First-principles data

r2SCAN with spin-orbit coupling run on trigonal GST-147 finished: E_inv (r2SCAN, negative for inverted bands) = 0.01 eV